Calculated properties

We ran PET-MAD-S 1.6 (machine-learned potential) on the (100) surface of Sn2Pb2Au (Aea2) (13.9 Å thick layer) and found that its surface energy per unit area is 0.45 J/m^2.
We ran AM05 on the (100) surface of ferroelectric orthorhombic hafnium(IV) oxide (10.4 Å thick layer) (remark: doubtful: it includes the strain energy of another functional's geometry) and found that its surface energy per unit area is 1.50 J/m^2.